Calculated properties

## beta-tridymite SiO2 (space group P63/mmc), -3% uniaxial strain along [1-100]
MACE-MPA-0 (machine-learned potential) results
energy relative to the unstrained cell: 7.285 meV/atom
uniaxial stress, positive in tension: -4.417 GPa